DFT results

half-Heusler ZrCoSb (F4̄3m, #216) by the RPA on a second structure type (on r2SCAN's orbitals) => RPA relative energy of the PbFCl-type structure 271 meV atom⁻¹, absolute value of ΔE_RPA relative to the PbFCl structure type 271 meV atom⁻¹